First-principles data

Within HISS, V_O + F near the interface of a-Al2O3 on a-SiO2 (0.5 Å into the a-SiO2 from interface 1) (remark: one site in one model; shallow levels aren't counted; includes a wider rearrangement of the stack) is found to have an equilibrium trap charge state with EF at Ev of a-Al2O3 of 1 e and a q(EF = E_CBM), a-Al2O3 of -1 e.